Calculated properties

formula; case; method; remark; result
substrate-free Hf₀.₅Zr₀.₅O₂ film with a thickness of 8 cation layers, cut parallel to the (101) plane of the polar Pca21 crystal; polar axis c, Hf and Zr in alternate planes, with 1 × (3 O replaced by 2 N) on each face per 37 Å² cell, faces named by its polarization as cut; r2SCAN+rVV10; "not checked against measurements; the film left that phase as it relaxed, and what it became depends on the search"; "mean cation Bader charge in cation layer 1 (counted from the polarization's positive face) 2.46 e; mean cation Bader charge in cation layer 2 (counted from the polarization's positive face) 2.58 e; mean cation Bader charge in cation layer 3 (counted from the polarization's positive face) 2.64 e; mean cation Bader charge in cation layer 4 (counted from the polarization's positive face) 2.67 e; mean cation Bader charge in cation layer 5 (counted from the polarization's positive face) 2.67 e; mean cation Bader charge in cation layer 6 (counted from the polarization's positive face) 2.64 e"
a free-standing (100) film of 6 cation layers cut from non-polar orthorhombic (Pbcn) ZrO2; indexed on a 5.0 × 5.6 × 5.2 Å cell, with 1 × (O replaced by 2 F) on each face per 29 Å² cell; r2SCAN+rVV10; "not checked against measurements; the Pbcn crystal isn't quite a minimum"; "mean cation Bader charge in cation layer 1 (counted from the surface, mean of both faces) 2.68 e; mean cation Bader charge in cation layer 2 (counted from the surface, mean of both faces) 2.67 e; mean cation Bader charge in cation layer 3 (counted from the surface, mean of both faces) 2.68 e"
C2/m β-Ga₂O₃ as a free-standing (100) film of 6 cation layers; indices based on a 12.2 × 3.0 × 5.8 Å unit cell, 2×1 supercell, coverage of 5 H₂O per 35 Å² on each side; r2SCAN+rVV10; "not checked against measurements; some molecules are loosely bound and turn easily; sensitive to the arrangement of H"; "mean cation Bader charge in cation layer 1 (counted from the face with the higher vacuum level) 1.95 e; mean cation Bader charge in cation layer 2 (counted from the face with the higher vacuum level) 1.95 e; mean cation Bader charge in cation layer 3 (counted from the face with the higher vacuum level) 1.96 e; mean cation Bader charge in cation layer 4 (counted from the face with the higher vacuum level) 1.96 e; mean cation Bader charge in cation layer 5 (counted from the face with the higher vacuum level) 1.95 e; mean cation Bader charge in cation layer 6 (counted from the face with the higher vacuum level) 1.95 e"
substrate-free HfO₂ film with a thickness of 10 cation layers, cut parallel to the (111) plane of the polar Pca21 crystal; polar axis along c, 4 H₂O adsorbed on each surface and 1 H⁺ transferred from the positive to the negative surface per 45 Å² cell; r2SCAN+rVV10; not checked against measurements; "mean cation Bader charge in cation layer 1 (counted from the polarization's positive face) 2.66 e; mean cation Bader charge in cation layer 2 (counted from the polarization's positive face) 2.66 e; mean cation Bader charge in cation layer 3 (counted from the polarization's positive face) 2.66 e; mean cation Bader charge in cation layer 4 (counted from the polarization's positive face) 2.66 e; mean cation Bader charge in cation layer 5 (counted from the polarization's positive face) 2.66 e; mean cation Bader charge in cation layer 6 (counted from the polarization's positive face) 2.66 e"